DFT results

Q: What does HSE give for Mo substituting for Ta in Li2TaBiO6 (R3) (1 in 7)?
A: The theoretical largest eigenvalue gap in the neighborhood of the Fermi level is 2.667 eV and the theoretical HOMO-LUMO gap is 0.000 eV.